Q: What does r2SCAN give for amorphous Ge33Te29S38 (at.%) (remark: a learned potential made the glass)?
A: The static dielectric constant is 13.5.

Q: What does r²SCAN+rVV10 give for amorphous P5Te50Se45 (at.%) (remark: a learned potential made the glass)?
A: The density is 5.093 g/cm³, the Young's modulus is 18.4 GPa, the mean coordination is 2.23, the mean bond length is 2.603 Å and the formation energy is 0.0902 eV/atom.

Q: What does r²SCAN+rVV10 give for amorphous (Bi2O3)0.46(PbO)0.35(ZnO)0.19 (remark: a learned potential made the glass)?
A: The density is 8.030 g/cm³, the Young's modulus is 32.9 GPa, the mean coordination of the cations is 4.42, the mean bond length is 2.230 Å and the formation energy is -1.26 eV/atom.

Q: What does r2SCAN give for amorphous Si0.76B0.24O1.14N0.49 (remark: a learned potential made the glass)?
A: The static dielectric constant is 4.79.

Q: What does r²SCAN+rVV10 give for amorphous Sb42Se58 (at.%) (remark: a learned potential made the glass)?
A: The density is 5.234 g/cm³, the Young's modulus is 19.7 GPa, the mean coordination is 2.58, the mean bond length is 2.655 Å and the formation energy is -0.179 eV/atom.

Task: estimate the r²SCAN with HSE06's shift result for glassy Si20.4La7.3Ti5.2Zr1.7O65.5 (remark: a learned potential made the glass).
Answer: calculated Tauc gap 4.55 eV and refractive index at 633 nm 1.777

Q: What does r2SCAN give for amorphous Ca50Cu30Ti20 (remark: a learned potential made the glass)?
A: The density is 2.957 g/cm³, the mean coordination is 11.7, the mean bond length is 3.294 Å and the formation energy is 0.0773 eV/atom.

Q: What does r2SCAN give for amorphous (ZrO2)0.53(PbO)0.24(TiO2)0.23 (remark: a learned potential made the glass)?
A: The static dielectric constant is 23.3.

Task: estimate the r²SCAN+rVV10 result for amorphous (SiO2)0.667(K2O)0.2(P2O5)0.08(Na2O)0.053 (remark: a learned potential made the glass).
Answer: density 2.340 g/cm³, Young's modulus 36.5 GPa, mean coordination of the cations 4.91, mean bond length 2.181 Å and formation energy -2.73 eV/atom

Task: estimate the r²SCAN with HSE06's shift result for amorphous Ge25Si11Se64 (at.%) (remark: a learned potential made the glass).
Answer: refractive index at 1550 nm 2.437

Task: estimate the r²SCAN with HSE06's shift result for amorphous Al0.45Si0.3Y0.25O1.37N0.19 (remark: a learned potential made the glass).
Answer: calculated Tauc gap 5.30 eV and refractive index at 633 nm 1.766

Task: estimate the r2SCAN result for amorphous Y0.36Si0.35Al0.29O1.22N0.3 (remark: a learned potential made the glass).
Answer: formation energy -2.889 eV/atom

Task: estimate the r²SCAN with HSE06's shift result for glassy Si–B–Al–O–N (28.7 at.% Si, 4.4 at.% B, 3.7 at.% Al, 50.6 at.% O and 12.6 at.% N) (remark: a learned potential made the glass).
Answer: calculated Tauc gap 6.24 eV and refractive index at 633 nm 1.580

Task: estimate the r2SCAN result for amorphous Zr80Si20 (remark: a learned potential made the glass).
Answer: density 6.125 g/cm³, mean coordination 12.0, mean bond length 3.123 Å and formation energy -0.298 eV/atom

Task: estimate the r2SCAN result for amorphous Ge15Si22Te50Se13 (at.%) (remark: a learned potential made the glass).
Answer: static dielectric constant 13.5

Q: What does r2SCAN give for amorphous Mo70B30 (remark: a learned potential made the glass)?
A: The density is 9.001 g/cm³, the mean coordination is 11.9, the mean bond length is 2.655 Å and the formation energy is -0.00832 eV/atom.